intermetallic LuSn$_2$ in Cmcm, No. 63, (001) facet, 4.3 Å thick by r²SCAN => work function φ 3.7 eV
lanthanum scandium phosphide (LaScP) in I4/mmm, No. 139, (100) facet, 6.3 Å thick by r²SCAN => work function φ 3.0 eV
AsTe$_2$ in P$\bar{3}$m1, No. 164, (11$\bar{2}$0) facet, 14.5 Å thick by r²SCAN => work function φ 5.0 eV
intermetallic BaMg$_2$Ag$_2$Ga$_2$ in R$\bar{3}$m, No. 166, (11$\bar{2}$0) facet, 11.3 Å thick by HSE06 => work function φ 3.7 eV